Calculations on Ca3 Mn1 N3(010) surface (space group No. 63) (Ca-terminated, with 2 Ca beneath) with r²SCAN (remark: The ionisation energy lies outside the usual range, so it may be wrong) yield a surface energy of 0.8 J/m².
Calculations on Al1 H1 O4 Sr3(112) surface (space group No. 140) (terminated by a half-occupied layer of Sr4O2, with 2 O beneath, from the bulk band edges) with HSE06 yield an ionization potential of 3.7 eV.
Calculations on a neutral tungsten monovacancy in KLiWO4·H2O (space group No. 61) (under tungsten-rich conditions) with r²SCAN yield a change of net moment of 0.0 μB.
With r²SCAN+U, we obtain for Mg1 O8 V4(001) surface (space group No. 5) (V2O2-terminated, with O beneath) an empty surface states below conduction bottom of 0.23 eV and a tensile surface stress averaged over directions of 0.4 N/m.
With r²SCAN, we obtain for O5 Ru2(100) surface (space group No. 15) (terminated by a half-occupied layer of O, with O and Ru beneath) a surface energy of 1.1 J/m².
Calculations on Fe_i diffusion in C1 Si1 (space group No. 186) (4H, neutral charge state, unpaired electrons: 2) with HSE06 yield a migration barrier (within the (0 0 1) plane) of 1.99 eV.
Calculations on ordered BeTe0.75Se0.25(114) surface (space group No. 115) (Be4Te3Se-terminated, with Be4Te3Se beneath, from the bulk band edges) with r²SCAN yield an electron affinity of 3.2 eV.
With r²SCAN+rVV10 with HSE06 band edges, we obtain for a platinum monovacancy in O2 Pt1 (space group No. 186) (remark: further charges may be stable) a unpaired electrons (charge 0) of 0.00, a unpaired electrons (charge -1) of 3, a unpaired electrons (charge -2) of 2 and a unpaired electrons (charge -3) of 1.
With DD-RSH-CAM, we obtain for interstitial hydrogen in La1 O9 V3 (space group No. 11) a transition level above valence band (+1/0) of 2.15 eV and a transition level below conduction band (+1/0) of 3.51 eV.
With r²SCAN+rVV10 with HSE06 band edges, we obtain for interstitial hydrogen in Ba6 S2 Se1 Te3 (space group No. 12) (optimal growth conditions for forming the defect) a formation energy with Fermi level in mid gap of 1.53 eV.
Calculations on Sc5 Si3(10-10) surface (space group No. 193) (Sc-terminated, with Sc and Si beneath) with r²SCAN yield a work function of 3.0 eV.
With r²SCAN, we obtain for a neutral Pd vacancy in Tm2Pd2In (space group P4/mbm) (Pd-rich) a formation energy of 1.8 eV.
With r²SCAN with HSE06 band edges, we obtain for In on Zr's site in ZrO2 (space group Pca21) (remark: further charges may be stable) a transition level above valence band (+1/0) of 0.71 eV, a transition level below conduction band (+1/0) of 4.79 eV, a transition level above valence band (0/-1) of 0.80 eV and a transition level below conduction band (0/-1) of 4.70 eV.
Calculations on Cu1 Ga1 Ge1 Te4(101) surface (space group No. 82) (Te-terminated, with Ge beneath, from the bulk band edges) with r²SCAN+rVV10 yield an ionization potential of 5.4 eV.
With HSE06, we obtain for a nitrogen atom occupying an oxygen lattice site in Ag2 O3 S1 (space group No. 14) (Wyckoff 4e, x = 0.16, y = 0.62, z = 0.13) a transition level above valence band (+1/0) of 0.07 eV, a transition level below conduction band (+1/0) of 3.44 eV, a transition level above valence band (0/-1) of 0.86 eV and a transition level below conduction band (0/-1) of 2.65 eV.
Calculations on Cu1 O4 W1(100) surface (space group No. 2) (O-terminated, with O, CuW, O, O and O beneath) with r²SCAN yield an outer atoms move out from slab middle (O) of 0.07 Å.